Calculated properties

## film of NaBr (110) on La₂O₂Te (103)
r2SCAN+rVV10 results
interface separation energy: 0.580 J m⁻²
shortest nearest-neighbor distance across the interface: 2.34 Å
interface dipole: -0.162 eV

## film of SrNbO₃ (010) on fcc Co (100)
r2SCAN+rVV10 results
interface separation energy: 2.57 J m⁻²
shortest nearest-neighbor distance across the interface: 2.24 Å
contact potential difference Φ(SrNbO₃) − Φ(Co): -2.67 eV

## film of Ca₂SiO₄ (010) on ferroelectric orthorhombic HfO₂ (210)
r2SCAN+rVV10 results
interface separation energy: 2.46 J m⁻²
shortest nearest-neighbor distance across the interface: 2.02 Å
interface dipole: -1.18 eV

## film of TiN (100) on BaTe (100)
r2SCAN+rVV10 results
remark: this method failed a lab check: work of separation
interface separation energy: 0.585 J m⁻²

## film of fcc Co (100) on SnO₂ (100)
r2SCAN+rVV10 results
remark: this method failed a lab check: work of separation
interface separation energy: 2.05 J m⁻²

## film of Ru (0001) on MgO₂H₂ (0001)
r2SCAN+rVV10 results
remark: this method failed a lab check: work of separation
interface separation energy: 0.478 J m⁻²

## film of Mo₂C (010) on cubic BN (110)
r2SCAN+rVV10 results
remark: this method failed a lab check: work of separation
interface separation energy: 2.39 J m⁻²

## film of TiO₂ (110) (P4₂/mnm) on BaSnO₃ (110), fit 2
r2SCAN+rVV10 results
interface separation energy: 1.05 J m⁻²
shortest nearest-neighbor distance across the interface: 1.80 Å
interface dipole: 1.40 eV